Computed values

Crystal & Symmetry & Method & Result \\
\hline
YCo$_2$B$_2$ & No. 139 & r2SCAN & nearest-neighbour Co–B distance 1.98 Å; nearest-neighbour Y–B distance 2.89 Å \\
LaCoF5 & C2/c & r2SCAN+U & nearest-neighbour Co–F distance 1.98 Å; nearest-neighbour La–F distance 2.29 Å \\